{"formula": "ordered MgGe0.5Sn0.25Si0.25N2", "sg": "P1", "xc": "DFT (PBE)", "lattice constant a [Å]": 5.233, "lattice constant b [Å]": 5.590, "lattice constant c [Å]": 6.709, "density [g/cm³]": 4.242, "mean distance to the nearest neighbour [Å]": 1.904, "shortest distance from N to its first shell of neighbours [Å]": 1.775}
{"formula": "CuRh2Se4", "sg": "Fd-3m", "case": "under 20 GPa", "xc": "PET-OMAD-S (machine-learned potential)", "volume [Å³ per atom]": 16.6}
{"formula": "CdSnO2", "sg": "P4mm", "case": "under 2 GPa", "xc": "SevenNet-l3i5+D3(BJ) (machine-learned potential)", "remark": "without LO-TO splitting", "highest zone-center phonon [cm⁻¹]": 432}
{"formula": "NbSi3C4", "sg": "P3m1", "xc": "PET-MAD-S 1.6 (machine-learned potential)", "volume [Å³ per atom]": 11.3}
{"formula": "LaYLu2O6", "sg": "P4/mmm", "xc": "MACE-MPA-0 (machine-learned potential)", "volume [Å³ per atom]": 14.9}
{"formula": "SnHgSe2", "sg": "P-4m2", "xc": "DFT (PBEsol)", "density [g/cm³]": 6.049, "mean distance to the nearest neighbour [Å]": 2.726, "lattice constant a [Å]": 4.471, "lattice constant c [Å]": 6.554, "mean distance from the Sn site to its 4 nearest neighbours [Å]": 2.872}
{"formula": "Sc3Zn2InO8", "sg": "Cm", "xc": "DFT (PBE)", "hole mass (harmonic mean over directions) [m_e]": 1.047}
{"formula": "SrPbZr2O6", "sg": "Pmm2", "case": "constrained to the CaPbZr2O6 lattice", "xc": "DFT (PBEsol)", "mean distance to the nearest neighbour [Å]": 2.120, "mean distance from the Sr site to its 5 nearest neighbours [Å]": 2.660}
{"formula": "ordered Y3In0.5Ga0.5C", "sg": "Fm-3m", "case": "constrained to the Y6AlGaC2 lattice", "xc": "DFT (PBEsol)", "shear modulus (Hill average) [GPa]": 68.31, "Young's modulus (Hill average) [GPa]": 162.2, "elastic constant C11 [GPa]": 188.7, "elastic constant C12 [GPa]": 35.15, "elastic constant C44 [GPa]": 63.17, "Poisson's ratio (Hill average)": 0.187}
{"formula": "ordered Mg0.5Zn0.5S0.5Se0.5", "sg": "P3m1", "case": "constrained to the CdZnSSe lattice", "xc": "DFT (PBEsol)", "calculated band gap [eV]": 1.56}
{"formula": "Ta2C3", "sg": "Pnma", "xc": "DFT (PBEsol)", "volume [Å³ per atom]": 10.7}
{"formula": "Ti2PdZn", "sg": "P4/mmm", "xc": "vdW-DF", "density of states within about 0.2 eV of the Fermi level [states/eV per atom]": 1.059, "mean Fermi velocity [10⁵ m/s]": 2.578}
{"formula": "MoRh", "sg": "R-3m", "xc": "r2SCAN meta-GGA", "density of states within about 0.2 eV of the Fermi level [states/eV per atom]": 0.848, "mean Fermi velocity [10⁵ m/s]": 6.333}
{"formula": "FeCo2", "sg": "R3m", "case": "+3% (10-10) biaxial strain, out-of-plane dimension fixed", "xc": "vdW-DF2", "magnetic moment [μB per atom]": 1.99}
{"formula": "Cs2SnBr3I3", "sg": "R3m", "xc": "DFT (PBEsol)", "hole mass (harmonic mean over directions) [m_e]": 0.654}
{"formula": "ordered InP0.2As0.8", "sg": "R3m", "case": "+2.25% [11-20]/[1-100] shear strain", "xc": "PET-OMAD-S (machine-learned potential)", "energy relative to the unstrained cell [meV/atom]": 1.315, "shear stress [GPa]": 0.664}
{"formula": "GaAlN2", "sg": "P3m1", "case": "-2.25% uniaxial strain along [0001]", "xc": "DFT (PBE)", "lattice constant a [Å]": 3.188, "lattice constant c [Å]": 5.031, "density [g/cm³]": 4.678, "mean distance to the nearest neighbour [Å]": 1.912, "shortest distance from N to its first shell of neighbours [Å]": 1.891, "longest distance from N to its first shell of neighbours [Å]": 1.965}
{"formula": "Cd3HgS3Se", "sg": "Pm", "case": "-1.5% uniaxial strain along [001]", "xc": "PBE+D3", "electron effective mass [electron masses]": 0.08}
{"formula": "Ge3Ga2Te6", "sg": "R3m", "case": "-1% isotropic strain within the (0001) plane", "xc": "vdW-DF-cx", "density of states within about 0.4 eV of the Fermi level [states/eV per atom]": 0.304, "energy relative to the unstrained cell [meV/atom]": 1.138, "mean in-plane stress, positive in tension [GPa]": -0.691}
{"formula": "ordered Si0.5Ge0.5", "sg": "Pmma", "case": "-0.8% [001] uniaxial strain", "xc": "Tersoff (force field)", "energy relative to the unstrained cell [meV/atom]": 0.444, "uniaxial stress, positive in tension [GPa]": -0.834}
{"formula": "TiWO5", "sg": "Pmc21", "xc": "DFT (PBE)", "formation energy [eV per atom]": -2.44}
{"formula": "Ga2ScIn3N6", "sg": "C2", "xc": "DFT (PBEsol)", "calculated band gap [eV]": 0.96}
{"formula": "NaLiSO", "sg": "P3m1", "case": "under 20 GPa", "xc": "PBEsol+D3", "volume [Å³ per atom]": 11.7}
{"formula": "Gd2RuAl", "sg": "P63cm", "xc": "PBE+U", "largest spin moment on one atom [μB]": 7.000}